{"formula": "Br2LuS2Sc", "sg": "Pmm2, no. 25", "xc": "MACE-MPA-0+D3(BJ) (machine-learned potential)", "compression modulus [GPa]": 25}
{"formula": "AlGa5P5Sb", "sg": "Pmm2, no. 25", "case": "neutral V(Ga) (site 2 of 5), 24-atom cell", "xc": "r2SCAN+D4", "remark": "doubtful: the moment doesn't fit the electron count, so bands are partly filled on this k-mesh", "calculated largest gap near EF [eV]": 0.642, "calculated energy gap between occupied and unoccupied states [eV]": 0.000}